Calculated properties

substitutional N on an O site with added H near the amorphous SiO2/amorphous InGaZnO4 interface (1.3 Å into the amorphous InGaZnO4 from interface 1) was studied in HISS (remark: one site in one model; a metastable level in HSE06; the passivant doesn't stay bonded at the defect; includes a wider rearrangement of the stack; an unsure charge correction; its depth differs with its charge; the same calculation in HSE06 missed its lab check), where its E(+3/+2) − EV, with EV of amorphous InGaZnO4 equals 1.86 eV.
A pair made of gallium at the zirconium position and niobium at the zirconium position (GaZr–NbZr) in monoclinic zirconia in P2_1/c (charge +1, spin 1/2, about C1 symmetry, nucleus: Nb with 7 O at 1.93 to 2.31 Å, part of the defect, 4.1 Å from the atom with the most spin) was studied in PBEsol on HSE06 geometries (remark: not checked against measurements; a lower, rearranged state exists), where its ⁹³Nb quadrupolar coupling constant (CQ) equals -85.9 MHz.
Within r2SCAN ΔSCF on r2SCAN+rVV10 geometries, an O atom (bonded to C, and to 2 Cu of the surface; one of 2 alike) of intact adsorbed Mo(CO)6 on bare Cu(100) (coverage 0.99 per nm²) (remark: its lab check passed, but had no case like this; at best metastable, as a reacted form is lower) is found to have an O 1s binding energy (referenced to the Fermi level, calibrated to one measured line) of 531.30 eV.
Within harmonic transition-state theory on r2SCAN+rVV10//rev-vdW-DF2, the surface reaction Ta(CH3O)4(NH2)* → Ta(CH3O)4* + NH2* on the N termination of ε-phase TaN(10-11) (remark: the same calculation in rev-vdW-DF2 missed its lab check on barriers) is found to have a 300 °C reverse rate constant per site at unit coverages, log10(k/s⁻¹) of -4.4.
An ordered monolayer of the alcohol C4H10O (R-OH → RO* + ½ H2, R = butyl) on Mo(110) (clean surface) (3.58 molecules per nm², 1 per cell) was studied in rev-vdW-DF2 (remark: this kind of calculation missed its lab check; such changes were mostly too negative), where its work function shift ΔΦ on coating equals -1.68 eV.
Si-Ge bond oxidation by H2O2 + HCl in water (SiGe, cluster model Si(GeH3)2(OH)-GeH3) (3 further explicit waters, etchant at 1 mol/L, its parts already together, multistep oxidation) was studied in ωB97M-V/SMD//B3LYP-D4 (remark: this method missed its lab check), where its Gibbs free energy of association of the separated reactants into the reactant complex at 25 °C equals 20.8 kJ mol⁻¹, its free energy of the adduct intermediate relative to the isolated reactants at 25 °C equals 50.2 kJ mol⁻¹ and its ΔG(separated reactants → product complex) at 25 °C equals -444.6 kJ mol⁻¹.
Cl transport along the Σ11 (113)/[1-10] symmetric tilt grain boundary in face-centred cubic Ir was studied in DFT-r2SCAN (remark: this method missed its lab check), where its excess energy of Cl on a substitutional site over the most favorable Cl configuration there equals 0.01 eV and its relative energy of the substitutional Cl–vacancy pair on Ir sites, referenced to the most stable Cl state there equals 0.00 eV.
Within r2SCAN molecular dynamics, one impact of a neutral 50 eV Ar atom on (100)-oriented Si slab with a 2×1 reconstruction and every dimer atom singly terminated by H (incident at 75° from the normal, on a line that passes 1.98 Å from H 1.4 Å above the top and 1.01 Å from H 1.4 Å above the top, slab at 0 K, depths below the host's highest atom, negative above it) (remark: one trajectory, not a mean) is found to have a total kinetic energy of the slab atoms after 234 fs of 6.53 eV and a total kinetic energy of the slab atoms after 274.1 fs of 6.24 eV.
Within HSE06 ΔSCF on r2SCAN+rVV10 geometries, an O atom (bonded to 2 H, and to Hf of the surface; donating an H bond to O) of intact adsorbed H2O on hydroxyl-covered m-HfO2(-111) with terminal OH at 2.3/nm², bridging OH at 2.3/nm² and H2O at 2.3/nm² (coverage 0.76 per nm²) (remark: its lab check passed, but had no case like this) is found to have an O 1s core-level binding energy (CLBE, from the surface's pre-adsorption vacuum level, aligned to one measured peak) of 538.15 eV and an O 1s binding energy shift relative to the substrate peak of 3.43 eV.
Within binary-encounter-Bethe (BEB) theory on G0W0 levels//ωB97X-D3(BJ), gaseous SiHClBrI (name: bromochloroiodosilane) (remark: not checked against measurements) is found to have a rate coefficient for ionization by electron impact (Maxwell–Boltzmann distribution, k_BT_e = 2 eV) of 4.9e-16 m³/s, a rate coefficient for ionization by electron impact (Maxwell–Boltzmann distribution, k_BT_e = 3 eV) of 4.2e-15 m³/s, a rate coefficient for ionization by electron impact (Maxwell–Boltzmann distribution, k_BT_e = 5 eV) of 2.7e-14 m³/s and a rate coefficient for ionization by electron impact (Maxwell–Boltzmann distribution, k_BT_e = 10 eV) of 1.3e-13 m³/s.
gaseous CoCp(C2Me2)(CO) (name: (2-butyne)(carbonyl)(cyclopentadienyl)cobalt) was studied in G0W0@ωB97X-D3(BJ)//ωB97X-D3(BJ) (remark: not checked against measurements), where its binding energy of occupied level 7 counted down from the HOMO, degenerate levels counted once equals 10.0 eV, its binding energy of occupied level 8 counted down from the HOMO, degenerate levels counted once equals 10.2 eV, its binding energy of occupied level 9 counted down from the HOMO, degenerate levels counted once equals 13.1 eV, its binding energy of occupied level 10 counted down from the HOMO, degenerate levels counted once equals 13.7 eV, its binding energy of occupied level 11 counted down from the HOMO, degenerate levels counted once equals 14.0 eV and its binding energy of occupied level 12 counted down from the HOMO, degenerate levels counted once equals 14.4 eV.
[Ca(C5H7O2)(OH)(H2O)3]⁰(aq) (distorted octahedral, singlet, ligand bound by 2 carbonyl O; ligand, in any protonation state: acetylacetonate) was studied in B3LYP-D4/C-PCM with no outer waters, where its harmonic wavenumber of the highest-frequency mode equals 3855 cm-1.
An O atom (bonded to 1 In and 2 Ga; 2.56 Å from the defect) at an O vacancy (charge +2; the missing O was bonded to 3 Ga; nearest metals Ga at 2.1 Å, Ga at 2.3 Å, Ga at 2.7 Å, Ga at 2.7 Å and Ga at 3.8 Å) in amorphous InGaO_x (In/Ga = 1/5) was studied in HSE06 on r2SCAN geometries (remark: such values missed their lab check; a learned potential made the glass), where its ¹⁷O quadrupole coupling C_Q (eQV_zz/h) equals 5.77 MHz.
Within PBEsol on HSE06 geometries, Ga on Si's site next to Ga on Si's site in α-quartz SiO2 in P3221 (charge -1, spin 1/2, about C1 symmetry, nucleus: Ga with 4 O at 1.78 to 1.90 Å, part of the defect, 1.9 Å from the atom with the most spin) is found to have a ⁶⁹Ga quadrupole coupling constant of 28.4 MHz and a Voronoi spin population of the atom of -0.006 electrons.
polar orthorhombic (Pca21) Hf0.5Zr0.5O2 with Lu on 6.25% of the cation sites and compensating vacancies on 1.56% of the O sites ((111) film at +2% biaxial strain, one quasi-random Hf15Zr15Lu2O63 cell, uniform polarization reversal with the polar and spacer layers swapping roles) was studied in DFT-r2SCAN (remark: the same calculation in r2SCAN+rVV10 missed its lab check; real films switch at far lower fields), where its Ec (intrinsic, max. path slope, forward) equals 7.2 MV/cm and its intrinsic switching field from the maximum slope of the energy path, backward equals 6.9 MV/cm.
a single Re adatom on Zn(0001) was studied in r2SCAN+rVV10 (remark: this method missed its lab check on barriers; functionals disagree on its spin), where its adatom migration barrier for hopping in the most favourable direction equals 0.861 eV.